Computed values

When tetragonal WO₂Cl (P4/mmm, #123) ((001) plane strained biaxially by +1.6%, remaining dimensions unchanged) is calculated with LDA (remark: doubtful: the k-mesh, or the interpolation on it, may be too coarse), the shortest bond length from Cl to its first coordination sphere is 2.384 Å and the longest Cl–neighbour distance in the first coordination sphere is 2.384 Å.